Calculated properties

NaSmO2 in I41/amd; DFT-PBEsol; magnetic moment: 1.2 Bohr magnetons per atom
BaCoCu2O4 in P4/mmm, tetragonal; PBEsol+SOC; magnetic moment: 0.2 Bohr magnetons per atom